First-principles data

Q: What does r2SCAN+rVV10 on r2SCAN geometries give for an extra Mg atom in amorphous Y2O3 (Fermi level at mid-gap) (remark: not checked against measurements; a learned potential made the glass)?
A: The lowest-energy charge state is 2 e.

Task: estimate the HSE06 on r2SCAN geometries result for Si-site N at the Si-core 30° partial (Shockley type, basal plane) in SiC [P6$_3$mc] (4H polytype, Burgers vector 1/3⟨1-100⟩, line along ⟨11-20⟩, glide plane (0001), core structure: glide set, with its core atoms paired along the line, one defect per 12.3 Å of line) (remark: not checked against measurements).
Answer: stable q (core site, E$_F$ − E$_V$ = E$_g$/2) 0.00 e, most stable charge state in the bulk with the Fermi level at mid-gap 1 e, core-site defect level (+1/0) above bulk E$_v$ 1.46 eV, core-site defect level (0/-1) above bulk E$_v$ 1.99 eV, ε(+1/0) − E$_{VBM}$ in the bulk 1.83 eV and ε(0/-1) − E$_{VBM}$ in the bulk 2.13 eV

Q: What does HSE06 on r2SCAN geometries give for Sn on Ga's site at the As core of the 90° Shockley partial in GaAs [F-43m] (Burgers vector 1/6⟨112⟩, line along ⟨110⟩, glide plane (111), core structure: glide set, with the double-period reconstruction, one defect per 16.0 Å of line) (remark: not checked against measurements)?
A: The stable q (core site, E$_F$ − E$_V$ = E$_g$/2) is -1 e and the most stable charge state in the bulk with the Fermi level at mid-gap is 1 e.

Task: estimate the PBEsol on r2SCAN geometries result for one excess W atom in hydrogenated a-Si with 10% H (Fermi level in the centre of the gap) (remark: not checked against measurements; a learned potential made the glass; no lower charge was tried; this method may prefer other sites).
Answer: lowest-energy charge state 0.00 e

Task: estimate the DFT-r2SCAN result for an Ir atom dissolved interstitially in amorphous Zn$_2$SiO$_4$ (Fermi level in the centre of the gap) (remark: not checked against measurements; a learned potential made the glass).
Answer: lowest-energy charge state 1 e

Task: estimate the r2SCAN+rVV10 on r2SCAN geometries result for an extra Ir atom in organosilicate glass (SiCOH) with CH$_2$ as a quarter of its bridges (Fermi level in the centre of the gap) (remark: not checked against measurements; the glass is a bond-switching model).
Answer: lowest-energy charge state 0.00 e

Q: What does r2SCAN+rVV10 on r2SCAN geometries give for an extra Ni atom in amorphous Ta3N5 (Fermi level at mid-gap) (remark: not checked against measurements; a learned potential made the glass)?
A: The lowest-energy charge state is 2 e.

Task: estimate the r2SCAN+rVV10 on r2SCAN geometries result for an extra Rh atom in H-free amorphous silicon oxycarbide with 9% C (Fermi level in the centre of the gap) (remark: not checked against measurements; the glass is a bond-switching model).
Answer: lowest-energy charge state 0.00 e